We ran GGA-PBEsol on B_Si in tungsten disilicide (WSi2) [I4/mmm, #139] (remark: not checked against measurements) and found that its formation energy relative to that of B's most stable site (extreme Si-rich limit, where a native defect costs no energy) is 0.42 eV.

When B on Si's site in ZrSi2 [Cmcm] (the 4c Si site whose nearest neighbor is Si at 2.39 Å) is calculated with GGA-PBEsol (remark: not checked against measurements), the formation energy relative to that of B's most stable site (extreme Si-rich limit, where a native defect costs no energy) is 0.35 eV.